clean RuAl(110) surface, surface Ru atom (bonded to H, 6 Al and 4 Ru, and to Si of the adsorbate; 0.2 Å above the adsorbate-free surface's top heavy atom) beside intact adsorbed SiH3, areal coverage of 1.00 per square nanometer by r2SCAN ΔSCF on r2SCAN+rVV10 geometries (remark: its lab check passed, but had no case like this; partly dissociated, with a bond stretched by over 18%; at best metastable, as a reacted form is lower) -> ruthenium 3d5/2 core-electron binding energy shift (ΔCEBE) from the same level in the substrate 0.31 eV, initial-state part of BE(Ru 3d5/2) − BE(substrate Ru 3d5/2) 0.31 eV, final-state contribution to the Ru 3d5/2 core-level shift relative to the substrate peak 0.00 eV